Bi₃Se₄ (space group R3̄m) by r2SCAN+rVV10 => spin polarisation of the current, negative for the minority spin 0.00 %, root-mean-square Fermi velocity 5.41 10⁵ m/s, lowest plasma frequency of any direction 1.83 eV, resistivity times mean free path 30.4 10⁻¹⁶ Ω m², resistivity times mean free path, along the best axis 24.7 10⁻¹⁶ Ω m², resistivity times mean free path, along the worst axis 55.8 10⁻¹⁶ Ω m²